First-principles data

[dielectric-dependent PBE0] amorphous Ge0.6Sc0.4O1.8/GaN stack (remark: a learned potential made the glass): calculated E_g,ins = 6.11 eV
[r2SCAN] cubic Zn6Hf6N (space group Fd-3m, cubic): shear modulus = 69 GPa, modulus of elasticity = 175 GPa
[r2SCAN+rVV10] Fm-3m LiI(110) on P-1 Mg2V2O7(001): work of separation per unit area = 0.467 J/m², minimum distance across the interface d_min = 1.92 Å, interface dipole potential = 0.747 eV
[r2SCAN+rVV10] monoclinic Zn2V2O7 (110) covered by hexagonal MoS2 (0001): work of separation per unit area = 0.280 J/m², minimum distance across the interface d_min = 2.94 Å, interface dipole potential = -0.0672 eV
[r2SCAN+rVV10] cubic GaN (110) covered by cubic ZnAl2O4 (110): work of separation per unit area = 1.84 J/m², minimum distance across the interface d_min = 1.85 Å, interface dipole potential = -0.357 eV
[r2SCAN+rVV10 with HSE06 band edges] orthorhombic CsS (011)/cubic ZnS (110) heterojunction: hole barrier from CsS into ZnS = 2.58 eV, electron barrier from ZnS into CsS = 1.88 eV
[r2SCAN+rVV10 with HSE06 band edges] tetragonal MgSiAs2 (110)/monoclinic MgMoO4 (110) heterojunction: hole barrier from MgSiAs2 into MgMoO4 = 3.86 eV, electron barrier from MgMoO4 into MgSiAs2 = 0.501 eV
[r2SCAN+rVV10] CaFe2O4-type SrY2O4 (001) covered by cubic MgAg (100) (remark: this method failed a lab check: work of separation): work of separation per unit area = 1.24 J/m²
[r2SCAN+rVV10] Immm CsO(010) on Fd-3m Si(111), fit 4: minimum distance across the interface d_min = 1.61 Å
[r2SCAN+rVV10] hexagonal Hf3Al3C5 (0001) covered by body-centered tetragonal In (101): work of separation per unit area = 2.02 J/m², minimum distance across the interface d_min = 2.75 Å, interfacial contact potential = 0.753 eV
[r2SCAN+rVV10] L12 NbIr3 (111) covered by cubic Ir (111): work of separation per unit area = 6.04 J/m², minimum distance across the interface d_min = 2.72 Å, interfacial contact potential = 0.248 eV
[r2SCAN] Cu alloyed with H (T = 450 K): segregation free energy at grain boundaries (ΔF_seg) = -0.220 eV, solute segregation energy at the strongest trapping site = -0.298 eV, volume change per dissolved impurity atom = 2.89 Å^3
[r2SCAN+rVV10 with HSE06 band edges] tetragonal SnO (001)/zinc-blende ZnTe (100) heterojunction: hole barrier from SnO into ZnTe = -0.110 eV, electron barrier from ZnTe into SnO = -1.90 eV
[r2SCAN] Pt2Ge/Si (100): interfacial energy σ = -0.794 J/m²
[r2SCAN+rVV10] P63mc GaN(11-20) on F-43m ZnSe(110): work of separation per unit area = 0.869 J/m², minimum distance across the interface d_min = 1.96 Å, interface dipole potential = -0.307 eV
[r2SCAN] AcNi5Si3 (space group Cmcm): density = 7.78 g/cm³, E_compound − E_competing phases = -51 meV per atom, atomization energy per atom = 5.19 eV per atom, DOS at E_F = 0.42 per eV per atom
[r2SCAN+rVV10] Cmcm NiB(110) on Pnma YScO3(001) (remark: this method failed a lab check: work of separation): work of separation per unit area = 1.67 J/m²
[r2SCAN+rVV10] P63/mmc C(0001) on Pnma SnSe(100): minimum distance across the interface d_min = 3.53 Å, interface dipole potential = -0.317 eV
[r2SCAN+rVV10] hexagonal Sc2O2S (0001) covered by hexagonal ZrB2 (10-11) (remark: this method failed a lab check: work of separation): work of separation per unit area = 1.26 J/m²
[HSE06 with r2SCAN's spin-orbit shift] SnS/ZnPS3 van der Waals heterostructure: calculated band gap E_g of ZnPS3 = 3.43 eV, calculated band gap E_g of SnS = 2.13 eV
[r2SCAN+rVV10] Cmce Ga(100) on R-3m Al4C3(0001): minimum distance across the interface d_min = 2.23 Å, interface dipole potential = 0.724 eV
[r2SCAN+rVV10 with HSE06 band edges] tetragonal InGaP2 (100) [zincblende (110)]/tetragonal ZnSnAs2 (110) heterojunction: hole barrier from InGaP2 into ZnSnAs2 = -0.507 eV, electron barrier from ZnSnAs2 into InGaP2 = 0.630 eV
[r2SCAN+rVV10] rhombohedral MoS2 (0001) covered by cubic CdTe (111)B: work of separation per unit area = 0.333 J/m², minimum distance across the interface d_min = 2.99 Å, interface dipole potential = 0.219 eV
[r2SCAN+rVV10] Pnma CaTiO3(010) on Pnma Ba3GeO(010): work of separation per unit area = 1.54 J/m², minimum distance across the interface d_min = 1.81 Å, interface dipole potential = 2.08 eV